Calculated properties

[r2SCAN+rVV10] UTl2O6 (P321): bulk modulus B0 = 129 GPa
[DFT-r2SCAN] Sr5C2Te (Cmmm): maximum on-site magnetic moment = 0.34 Bohr magnetons, magnetization = 0.00 T, abs((N_↑ − N_↓)/(N_↑ + N_↓)) at EF = 0.00 %, magnetic energy difference ΔE = E_other − EFM (lowest-energy other order) = -4 meV per magnetic atom
[constrained RPA (on r2SCAN's bands without spin)] TaRuLi2O6 (Pc), bands: r2scan: partially screened Coulomb interaction U of the frontier d bands (cRPA) = 2.0 eV, intra-atomic exchange parameter J_cRPA for the frontier d states = 0.22 eV, U/W for the frontier d manifold in the constrained random-phase approximation = 0.88, energy cost of moving an electron between two ions divided by the hopping broadening of its orbitals = 1.22
[r2SCAN+rVV10] β-Cd3TeO6: net magnetization = 0.00 μ_B/atom
[DFT-r2SCAN] WCrCoCaSe6 (P1): density ρ = 6.14 g/cm3, decomposition energy ΔEd (compound minus competing phases) = 89 meV atom⁻¹, cohesive energy = 4.20 eV/atom, DOS at EF = 0.10 per eV per atom
[r2SCAN+rVV10] BiIn2BaSb (P2_1/m): formation energy from the elements = -0.60 eV/atom
[PET-OMat, harmonic, on a structure that the potential relaxed and DFT didn't] CuRuO3 (P2/m): frequency of the softest zone-centre optic mode with a machine-learning interatomic potential (negative when imaginary) = 12 1/cm, highest Γ-point phonon frequency without LO-TO splitting (machine-learning potential) = 701 1/cm, lowest cell-doubling zone-boundary phonon frequency (MLIP, imaginary modes shown as negative) = 4 1/cm, frequency of the most unstable phonon mode with a machine-learned interatomic potential (negative, or 0 if all modes are stable) = 0 1/cm, maximum phonon frequency (machine-learning potential) = 701 1/cm, ⟨ωph⟩ (ML potential) = 358 1/cm
[r2SCAN+rVV10] SnBi2O4 (P-1): net magnetization = 0.00 μ_B/atom
[DFT-r2SCAN] Ga3VO7 (C2): modulus of rigidity (G) = 77 GPa, Young's modulus = 196 GPa
[DFT-r2SCAN] RhMo4B4 (Amm2): formation energy from the elements = -0.47 eV/atom
[DFT-r2SCAN] Mg3B6C8 (P2_1): formation energy from the elements = -0.17 eV/atom
[DFT-r2SCAN] Al5N4 (P-3m1): net magnetization = 0.00 μ_B/atom
[DD-RSH-CAM with spin-orbit coupling] Ga2O3 (I4/m): calculated lowest direct band-to-band transition energy minus band gap in DD-RSH-CAM = 0.02 eV
[r2SCAN+U] VRuAl2O6 (C2): maximum on-site magnetic moment = 1.41 Bohr magnetons, magnetization = 0.13 T, abs((N_↑ − N_↓)/(N_↑ + N_↓)) at EF = 100 %, magnetic energy difference ΔE = E_other − EFM (lowest-energy other order) = 18 meV per magnetic atom
[r2SCAN+rVV10] LaSbTe3 (Ama2): mean atomic volume = 32.0 Å³/atom
[r2SCANh] hexagonal BaZrSe3 (P63/mmc): formation energy from the elements = -1.93 eV/atom